Computed values

Compound & Case & Method & Remark & Result \\
\hline
monoclinic HfO2(-111) hydroxylated to 2.3 bridged and 2.3 terminal OH groups/nm² & C atom (bonded to H, 2 C and Ru; one of 9 alike) of intact adsorbed RuCp2, adsorbed at a surface density of 0.76 × 10¹⁴ per cm² & PBEsol ΔSCF on r²SCAN+rVV10 geometries & its lab check passed, but had no case like this & C 1s core-level binding energy (CLBE, from the surface's pre-adsorption vacuum level, aligned to one measured peak) 289.67 eV \\
adsorbate-free Ru (0001) facet & surface Ru atom (bonded to 9 Ru, and to N and Ta of the adsorbate; 0.2 Å above the adsorbate-free surface's top heavy atom) beside intact adsorbed Ta(NMe2)5, adsorbed at a surface density of 0.99 × 10¹⁴ per cm² & r²SCAN on r²SCAN+rVV10 geometries & at best metastable, as a reacted form is lower & ground-state Bader charge of Ru -0.01 e; Bader charge of Ru with the core hole (hole charge included) -0.27 e \\
V_O defect in the interface region of a-SiO2 on a-InGaZnO4, interface model 2 & a-InGaZnO4 side, 3.4 Å from interface 2, local coordination 1 Ga + 1 In + 1 Zn & HISS & one site in one model; a metastable level in HSE06; the glass itself may hold the carrier; the same calculation in HSE06 missed its lab check & E(+1/0) − EV, with EV of amorphous InGaZnO4 2.68 eV \\
the aqueous cleavage of the Si-N bond of Si(NHSiH3)F2-NHSiH3 (a cluster model of silicon nitride) by HF with H3O⁺ & 3 further explicit waters, etchant at 1 mol/L, its parts already together, associative path & PBE0-D3(BJ)/SMD//B3LYP-D4 & this method missed its lab check; the change with temperature is unreliable; ωB97M-V's Si-N barriers are far below those from measured etch rates & lg(k/s⁻¹) per bond from Eyring theory at 80 °C and c(preassociated etchant) = 1 mol/L 4.7 \\
wurtzite Al0.67Sc0.33N doped with 2.08% Gd on the cation sites & σ = 0, single SQS configuration, Al31Sc16GdN48 & r²SCAN+rVV10 & - & Q_Bader(Al), mean 2.49 e; Q_Bader(Sc), mean 1.88 e; Q_Bader(Gd), mean 1.83 e; Q_Bader(N), mean -2.27 e \\
amorphous SiO2 with 4.1 OH per nm² & reaction [C4H10O3P]* + Mo(PhEt)2 → [C4H10O3P]Mo(PhEt)* + PhEt (Mo(PhEt)2 = bis(ethylbenzene)molybdenum) at a full inhibitor layer of butylphosphonic acid (bound by BuPO3H2 + OH* → PC4H10O3* + H2O; 3.4 per nm²), less one molecule per cell,, 1.45 nm² cell, gas at 10 Pa & transition-state theory on rev-vdW-DF2//r²SCAN+rVV10 & not checked against measurements; no saddle was found; one patch of a glass that a learned potential made; the products lie above the transition state; the slab has a lower form; with estimated vibrations & log10 of the reaction probability per surface collision at 250 °C -27.2 \\
substrate-free ZrO2 film with a thickness of 6 cation layers, cut parallel to the (001) plane of the polar Pca21 crystal & polar direction c, 27 Å² surface cell with 1 H⁺ attached to the negative face and 1 Cl⁻ to the positive face & r²SCAN+rVV10 & the same calculation in HSE06 missed its lab check; sensitive to the arrangement of H; the k-mesh can miss a band edge & IE from the bulk valence band edge (P⁺ face) 7.17 eV; ionisation energy from the bulk band edge (polarisation's negative face) 6.86 eV \\
amorphous InGaZnO4 of low density (5.24 g/cm³) & H atom (neighbours Ga at 1.63 Å (which has 3 O), Zn at 1.84 Å (4 O); nearest O at 2.48 and 2.50 Å) at an O vacancy holding one H (charge -1; as H on metal; the missing O was bonded to 1 In, 1 Ga and 1 Zn; nearest metals In at 1.5 Å, Ga at 1.7 Å, Zn at 1.9 Å, Zn at 3.4 Å and Zn at 3.4 Å) & HSE06 on r²SCAN geometries & such values missed their lab check, which had only other elements; a learned potential made the glass; metals trap two of the electrons, and in HSE06 such forms are almost never as stable as charge +1 & C_Q(²H) 0.048 MHz; electric-field-gradient (EFG) asymmetry η 0.56 \\
atomic O adsorbed on bare In0.5Ga0.5As(110) & coverage 0.69 per nm² & r²SCAN+rVV10 & the alloy is an ordered stand-in; a bond of the surface opens & net Bader charge of the adsorbate -1.22 e; adsorption-induced change in vacuum level, ΔE_vac 0.03 eV; adsorbate magnetic moment, Hirshfeld spin analysis, magnitude 0.00 μB \\
N at the Rh(111)/TaN(0001) coincidence interface with Ta-terminated WC-type TaN & A = 1.00 nm² per solute, coincidence lattice of 16:13 surface meshes, azimuthal rotation 13.9°, TaN strained by 1.5% and 1.5% & r2SCAN & this method missed its lab check; an idealized interface, with no sites tried inside the TaN; the host has moments that may be an artifact; the conductor would break within itself first & Rice-Wang change in work of separation per solute atom, solute on the Rh fracture surface (negative if embrittling) 0.10 eV; areal change in interface separation energy caused by the solute, solute left on the Rh surface 0.02 J/m^2 \\
cyclo-[CH2CH2CH2CH2CH2CH2] on Al-terminated RuAl(100) & - & optB88-vdW//rev-vdW-DF2 & the same calculation in rev-vdW-DF2 missed its lab check & ΔE_ads (negative for stable adsorption) -0.52 eV; formation energy relative to CH4(g) and H2(g) 3.31 eV \\
(0001) face of graphite & one impact of a neutral 42 eV Ar atom, incident along the normal, aimed at a point 0.1 Å from the highest C atom, on a line that passes 0.10 Å from C at the top and 1.36 Å from C at the top, slab at 0 K & r²SCAN molecular dynamics & one trajectory, not a mean & maximum argon penetration past the outermost surface atom (negative if short of it) -0.26 Å; nearest approach of the impinging particle to any carbon atom 1.31 Å; highest single-atom carbon recoil energy in the target 11.26 eV \\